First-principles data

r2SCAN+rVV10 gives a free-standing (110) film of 4 cation layers cut from non-polar orthorhombic (Pbcn) HfO2 (indexed on a 4.9 × 5.7 × 5.2 Å cell, bare) (remark: not checked against measurements; the k-mesh can miss a band edge) an electron affinity from the bulk CBM, averaged over both surfaces of 1.68 eV.